Simulation summary

formula	symmetry	case	method	remark	phononic thermal conductivity at 300 K with 1 × 10¹⁷ defects per cubic centimeter [W/m·K]	κ_lat(300 K) at a defect concentration of 1×10¹⁸ cm⁻³ [W/m·K]	κ_lat(300 K) at a defect concentration of 1×10¹⁹ cm⁻³ [W/m·K]	lattice thermal conductivity κ_L (300 K, 1e20 defects/cm³) [W/m·K]
3C-SiC	F-43m	Ti on C's site, charge +2, Ti relaxed off the site, like an interstitial beside a vacancy, no free-carrier scattering	HSE06 (partly with r²SCAN force constants) + T-matrix and Boltzmann transport	the same calculation in r2SCAN missed its lab check on dopants that give free carriers; the defect's scattering is probably a little low; may not be converged in the phonon mesh; from a small supercell, whose images affect the defect strongly	538	514	388	195